formula  symmetry  system  theory  result
Al₂GaAsSb₂  No. 8  neutral Sb-on-Al antisite defect (next to 1 As and 3 Sb), 36-atom supercell  ωB97X  calculated highest occupied to lowest unoccupied eigenvalue gap 4.012 eV
MnCr2Se4  P-1  neutral Se interstitial, 28-atom cell  AM05  calculated highest occupied to lowest unoccupied eigenvalue gap 0.000 eV
Sn₅Ge₅Si₂  No. 156  Al atom occupying a Ge lattice site (site 1 of 5), on 1 of 15 sublattice sites  hybrid DFT (HSE06)  calculated highest occupied to lowest unoccupied eigenvalue gap 0.000 eV
ZnHg₂CdTe₄  No. 115  Ga atom occupying a Cd lattice site, on 1 of 4 sublattice sites  vdW-DF2  calculated highest occupied to lowest unoccupied eigenvalue gap 0.000 eV
Cr₅TlSe₈  No. 2  Ni atom occupying a Cr lattice site (site 1 of 3), on 1 of 10 sublattice sites  TM  calculated highest occupied to lowest unoccupied eigenvalue gap 0.048 eV
Hg₂Cd₄Se₅Te  No. 156  Al atom occupying a Hg lattice site (site 2 of 2), on 1 of 6 sublattice sites  vdW-DF3-opt1  calculated highest occupied to lowest unoccupied eigenvalue gap 0.000 eV
Hg₃Cd₂Se₂Te₃  No. 8  -  rSCAN  calculated highest occupied to lowest unoccupied eigenvalue gap 0.000 eV
V₂MgP₂O₁₀  No. 12  Al atom occupying a vanadium lattice site, on 1 of 6 sublattice sites  DFT-PBEsol  calculated highest occupied to lowest unoccupied eigenvalue gap 0.026 eV
In2Ga3Al3As8  R3m  C substituting for As (site 5 of 8), 4.17% C  DFT (r2SCAN)  calculated highest occupied to lowest unoccupied eigenvalue gap 0.000 eV
CrPS3Te  -  sheet  DFT (LDA)  calculated highest occupied to lowest unoccupied eigenvalue gap 0.131 eV
VTiO₄  No. 26  -  ωB97X  calculated highest occupied to lowest unoccupied eigenvalue gap 7.585 eV; highest spin moment of any atom 1.002 μB
chalcopyrite GaCuS₂  No. 122  Fe atom occupying a Cu lattice site, on 1 of 8 sublattice sites  DFT-PBEsol  calculated highest occupied to lowest unoccupied eigenvalue gap 0.122 eV